When the (10-13) surface of Ta3GaC2 in P-3m1 is calculated with r2SCAN, the surface energy is 1.9 J/m^2.